Formula  System  Functional  Remark  min E_seg vs. substitutional solute in bulk Mo (E_seg < 0: segregation favored) [eV]
Mg in the Σ5 (001) twist grain boundary of BCC Mo  1 solute atom per 0.99 nm²  RPBE  the same calculation in r2SCAN missed its lab check  -0.31